- InGeSe (space group R-3m): Kwant, on bands from HSE06 with spin-orbit coupling tunnel diode peak current density J<sub>P</sub> 6.4 log₁₀ of A/cm², zero-bias tunnelling resistance-area product R<sub>0A</sub> -7.5 log₁₀ of Ω cm², tunnel current density J<sub>tun</sub> at a reverse voltage of 0.3 V 6.8 log₁₀ of A/cm²